Computed values

Formula	Symmetry	Method	Remark	Result	expt.
Be2 F8 K2 Pb1	R-3m	r2SCAN+rVV10	-	energy of formation -3.26 eV/atom	-
rhodium(III) oxide (Rh2O3)	R-3c	HSE06 hybrid DFT	-	computed least direct gap 2.71 eV	Rh2O3 (III, Pbca): band gap 1.2 eV
Ge1 N2 Sc3	P6_3/mmc	a search for surface states (r2SCAN, from the crystal's gap and with no slab)	with no slab calculated	computed semilocal surface band gap 0.00 eV	-
cadmium pertechnetate (CdTc2O8)	P-3m1	rev-vdW-DF2	-	density 3.85 g/cm³; energy above competing phases -111 meV/atom	-